{"formula": "SiC (4H polytype, (0001) surface, one H bound to each top Si)", "case": "(cyclopentadienyl)tris(dimethylamido)hafnium adsorbed, surface cell area 0.98 nm²", "xc": "transition-state theory on optB88-vdW//r2SCAN+rVV10", "remark": "not checked against measurements; on the hexagonally stacked one of this polytype's two terraces", "log10 k_des (k_des in s⁻¹) for desorption of the intact molecule at 150 °C": 10.0, "log10 k_des (k_des in s⁻¹) for desorption of the intact molecule at 250 °C": 11.6, "log10 k_des (k_des in s⁻¹) for desorption of the intact molecule at 350 °C": 12.7}
{"formula": "bare Cu(111)", "case": "TiBr4 adsorbed on a full inhibitor layer of aniline (bound by aniline → C6H6N* + ½ H2; 5.4 per nm²), 1.48 nm² cell", "xc": "transition-state theory on optB88-vdW//r2SCAN+rVV10", "remark": "not checked against measurements; with estimated vibrations", "log10 k_des (k_des in s⁻¹) for desorption of the intact molecule at 250 °C": 12.9}